Computed values

Crystal	Space group	Case	Theory	Remark	Result
Na₂Tl₃Br₅	-	(100) surface slab, around 13 Å in thickness, indices relative to the ordered structure's axes, outermost Tl exchanged for Ag	HSE12+SOC	-	ionization energy 7.3 eV
Ni5Pt3Si4	I-42m	-	HSEsol	-	computed band gap 0.0 eV
hexagonal UPt₃(0001) slab	-	d_slab = 9.9 Å	PBEsol	-	work function 4.4 eV
orthorhombic RbLiO(110) slab	Pnma, orthorhombic	d_slab = 9.2 Å	PBEsol	-	ionization energy 2.2 eV
In5GaP2As4	P3m1	neutral As-on-P antisite (next to 4 In), 36-atom cell	HSE12s	-	computed widest gap near the Fermi level 0.478 eV; computed gap between filled and empty levels 0.478 eV
Ta3V3Rh2	R32	-	HSE06	-	density of states within about 0.2 eV of the Fermi level 0.379 states/eV per atom
palmierite-type Ba3Nb2O8	R-3m	-	LDA	-	computed band gap 4.4 eV
thortveitite (Sc2Si2O7)	C2/m	Ir substituting for Sc, 1 in 6	r2SCAN	-	computed widest gap near the Fermi level 2.723 eV; computed gap between filled and empty levels 2.723 eV
Ni3Si4	R-3m	-	PBEsol	-	density of states within about 0.4 eV of the Fermi level 0.315 states/eV per atom
ZnAl2Se3Te	P1	-	HISS	-	computed widest gap near the Fermi level 3.149 eV; computed gap between filled and empty levels 3.149 eV
A15 Nb₃In	-	substitutional Hg impurity at the In site, substitution level 1/8	PBEsol	-	substitution energy 0.3 eV
monoclinic YNi₁₁Si	C2/m, monoclinic	-	PBEsol	-	density of states within about 0.4 eV of the Fermi level 1.540 states/eV per atom; spin polarisation near the Fermi level -13.43 %; largest spin moment on one atom 0.186 μB
tetragonal HfTa₂N(100) slab	P4/nmm, tetragonal	d_slab = 9.8 Å	SOGGA	-	density of states within about 0.2 eV of the Fermi level 0.739 states/eV per atom
monoclinic RbCuTe₃(001) slab	C2/c, monoclinic	d_slab = 7.7 Å	PBEsol	-	surface energy 0.2 J/m²
Sc3SiC	Pm-3m	-	r2SCAN+D3(BJ)	-	density of states within about 0.4 eV of the Fermi level 0.416 states/eV per atom
rhombohedral Rh₃S₈	R3̄, rhombohedral	-	r2SCAN	-	lattice constant a 8.082 Å; lattice constant c 9.757 Å
trigonal La₃RhAg₂In₃	P31m, trigonal	substitutional Zn impurity at the In site, substitution level 1/9	BEEF-vdW	-	density of states within about 0.4 eV of the Fermi level 0.945 states/eV per atom
cubic MnRuIrGe	F4̄3m, cubic	-	PBEsol	-	volume 13 Å³ per atom
TiRhCu4	F-43m	Nb substituting for Ti, 1 in 4	r2SCAN+SOC	-	substitution energy 0.2 eV
monoclinic Cs₃Rb₂I₅	C2/m, monoclinic	-	PET-MAD-S 1.6 (machine-learned potential)	without LO-TO splitting	highest zone-center phonon 75 cm⁻¹
HfTiP	P31m	Zr substituting for Hf, 1 in 9	HSE06	-	substitution energy -0.3 eV
Gd2Ge2O7	C2/m	(110) surface, 5.5 Å film	HSE06	-	electron affinity 2.5 eV
La6Sn2NO	Fm-3m	P substituting for N, 1 in 4	mBEEF	doubtful: it includes the strain energy of another functional's geometry	substitution energy 1.5 eV
monoclinic Y₆ScGaN₈	P2/m, monoclinic	neutral N self-interstitial, 32-site supercell, all Δμ = 0 relative to the elemental phases	PBEsol	-	formation energy 1.5 eV